* NaBaCeSbO₆ (F-43m), under uniaxial strain of -1% in the [111] direction: SevenNet-l3i5+D3(BJ) (machine-learned potential) E(ε) − E(0) 0.365 meV per atom, longitudinal stress in uniaxial tension (+) or compression (−) -1.037 GPa
* monoclinic GaAlO3 (C2/m), +1.5% biaxial strain in the (001) plane: DFT (PBEsol) E(ε) − E(0) 4.805 meV per atom
* orthorhombic Sc<sub>3</sub>AlN<sub>4</sub> (Pmmm, #47), -0.75% equibiaxial strain in (100): r2SCAN meta-GGA E(ε) − E(0) 2.165 meV per atom, mean in-plane stress (negative in compression) -4.004 GPa
* monoclinic YInN<sub>2</sub> (P2<sub>1</sub>/m, #11), +3% equibiaxial strain in (010): DFT (PBEsol) E(ε) − E(0) 21.92 meV per atom, mean in-plane stress (negative in compression) 8.166 GPa
* tetragonal Hg<sub>4</sub>S<sub>3</sub>Te (I-42m, #121), +2.4% equibiaxial strain in (001): PET-MAD-S 1.6 (machine-learned potential) E(ε) − E(0) 3.346 meV per atom, mean in-plane stress (negative in compression) 0.805 GPa
* 4H-germanium, +2% equibiaxial strain in (0001): PW91 (remark: doubtful) E(ε) − E(0) 7.813 meV per atom
* Ge3Si3N8 (P-6), +1% uniaxial strain along [0001], other dimensions held: DFT (PBEsol) E(ε) − E(0) 1.609 meV per atom, longitudinal stress in uniaxial tension (+) or compression (−) 4.543 GPa
* monoclinic KLiTa<sub>2</sub>O<sub>6</sub> (C2, #5), +2% equibiaxial strain in (010): SevenNet-0 (machine-learned potential) E(ε) − E(0) 4.329 meV per atom, mean in-plane stress (negative in compression) 2.351 GPa
* orthorhombic Ge<sub>3</sub>Si (Pmn2<sub>1</sub>, #31), uniaxial strain ε = +0.75% along [001]: GFN1-xTB (tight binding) E(ε) − E(0) 0.421 meV per atom, longitudinal stress in uniaxial tension (+) or compression (−) 0.750 GPa
* TaAg3 (Pm-3m), +3% uniaxial strain along [111]: DFT (PBE) (remark: doubtful) E(ε) − E(0) 5.222 meV per atom
* cubic Cd<sub>3</sub>ZnS<sub>4</sub> (P-43m, #215), -1% equibiaxial strain in (001): Stillinger-Weber (force field) E(ε) − E(0) 1.666 meV per atom, mean in-plane stress (negative in compression) -1.157 GPa
* monoclinic ZrSi<sub>5</sub>N<sub>8</sub> (Pm, #6), -2.4% equibiaxial strain in (100): CHGNet 0.3.0 (machine-learned potential) E(ε) − E(0) 9.160 meV per atom, mean in-plane stress (negative in compression) -5.617 GPa
* orthorhombic Nb<sub>4</sub>Zn<sub>3</sub>Al<sub>6</sub>Si<sub>3</sub> (Pmm2, #25), (010) in-plane biaxial strain of +2%, no out-of-plane cell relaxation: MACE-MPA-0 (machine-learned potential) E(ε) − E(0) 11.80 meV per atom, mean in-plane stress (negative in compression) 5.914 GPa
* cubic Cd<sub>3</sub>HgTe<sub>4</sub> (P-43m, #215), +2% equibiaxial strain in (001): Stillinger-Weber (force field) E(ε) − E(0) 4.827 meV per atom, mean in-plane stress (negative in compression) 1.121 GPa
* tetragonal niobium phosphide (I4<sub>1</sub>md, #109), -3% equibiaxial strain in (100): DFT (PBE) E(ε) − E(0) 28.30 meV per atom, mean in-plane stress (negative in compression) -9.711 GPa
* Ga8P3NAs4 (R3m), +0.75% biaxial strain in the (0001) plane: DFT (PBEsol) E(ε) − E(0) 1.247 meV per atom, mean in-plane stress (negative in compression) 1.313 GPa
* trigonal CdHgSTe (P3m1, #156), -0.8% equibiaxial strain in (0001): DFT (PBEsol) E(ε) − E(0) 1.024 meV per atom, mean in-plane stress (negative in compression) -0.627 GPa
* monoclinic TaNb<sub>5</sub>As<sub>3</sub>P<sub>3</sub> (Cm, #8), under +1.2% shear between [010] and [001]: PET-OMat-S (machine-learned potential) E(ε) − E(0) 1.239 meV per atom, shear component of the stress tensor 1.966 GPa
* rhombohedral Cd<sub>4</sub>HgTe<sub>5</sub> (R3m, #160), +1.6% equibiaxial strain in (0001): PET-OMat-S (machine-learned potential) E(ε) − E(0) 3.836 meV per atom, mean in-plane stress (negative in compression) 1.040 GPa
* natroxalate (NaCO₂), under uniaxial strain of +1% in the [010] direction: DFT (PBEsol) E(ε) − E(0) 0.240 meV per atom, longitudinal stress in uniaxial tension (+) or compression (−) 0.769 GPa
* cubic TaMo (Pm-3m, #221), +1% equibiaxial strain in (111): SevenNet-l3i5 (machine-learned potential) E(ε) − E(0) 2.592 meV per atom, mean in-plane stress (negative in compression) 2.435 GPa
* monoclinic Ga<sub>5</sub>AlN<sub>4</sub>P<sub>2</sub> (Cm, #8), (001) in-plane biaxial strain of +2%, no out-of-plane cell relaxation: MS2 E(ε) − E(0) 10.10 meV per atom, mean in-plane stress (negative in compression) 5.690 GPa
* tin disulfide, atomically thin sheet, uniaxial strain ε<sub>xx</sub> = +2%, x ∥ shortest lattice vector: r²SCAN+D3(BJ) E(ε) − E(0) 3.457 meV per atom, uniaxial membrane stress (negative in compression) 1.399 N/m
* cassiterite (tin dioxide), uniaxial strain ε = -1.5% along [001]: MACE-MPA-0 (machine-learned potential) E(ε) − E(0) 2.368 meV per atom, longitudinal stress in uniaxial tension (+) or compression (−) -4.054 GPa
* tetragonal Pb<sub>3</sub>SnSeTe<sub>3</sub> (P4/mmm, #123), uniaxial strain ε = +1% along [110]: DFT (PBEsol) E(ε) − E(0) 1.121 meV per atom, longitudinal stress in uniaxial tension (+) or compression (−) 1.226 GPa
* Zr3NbMo2N6 (Cm), +1% biaxial strain in the (010) plane: PET-MAD-S 1.6 (machine-learned potential) E(ε) − E(0) 3.578 meV per atom, mean in-plane stress (negative in compression) 5.073 GPa
* In<sub>5</sub>GaSe<sub>6</sub>, atomically thin sheet, +2.4% in-plane biaxial strain: PET-OMAD-S (machine-learned potential) E(ε) − E(0) 8.131 meV per atom, avg. in-plane σ<sub>2D</sub> (tension > 0) 1.518 N/m
* monoclinic HfZrSn<sub>2</sub>S<sub>8</sub> (Pm, #6), +1% equibiaxial strain in (001): PET-OMAD-S+D3(BJ) (machine-learned potential) E(ε) − E(0) 1.396 meV per atom, mean in-plane stress (negative in compression) 1.047 GPa
* rhombohedral ZrTaC<sub>2</sub> (R-3m, #166), uniaxial strain ε = +1% along [0001]: MACE-MPA-0 (machine-learned potential) E(ε) − E(0) 1.884 meV per atom, longitudinal stress in uniaxial tension (+) or compression (−) 5.006 GPa
* SnGe3Se4 (C2/m), -0.5% biaxial strain in the (001) plane: WC E(ε) − E(0) 0.445 meV per atom, mean in-plane stress (negative in compression) -0.610 GPa
* rhombohedral MgZn<sub>6</sub>Se<sub>7</sub> (R3m, #160), (0001) in-plane biaxial strain of +1.6%, no out-of-plane cell relaxation: PET-MAD-S 1.6+D3(BJ) (machine-learned potential) E(ε) − E(0) 5.142 meV per atom, mean in-plane stress (negative in compression) 2.178 GPa
* trigonal W<sub>2</sub>SeTe<sub>3</sub> (P3m1, #156), -0.8% equibiaxial strain in (0001): PBE+D3(BJ) E(ε) − E(0) 1.718 meV per atom, mean in-plane stress (negative in compression) -1.466 GPa